Computed values

crystal	space group	case	functional	result
ZrSiO4	I41/amd	+2% biaxial strain in the (110) plane, other dimensions held	PET-OMat-S+D3(BJ) (machine-learned potential)	energy relative to the unstrained cell 13.40 meV/atom; mean in-plane stress, positive in tension 9.337 GPa
V$_{2}$W$_{2}$SSe$_{7}$	P3m1, trigonal	-	r2SCAN+rVV10	energy of formation -0.8 eV per atom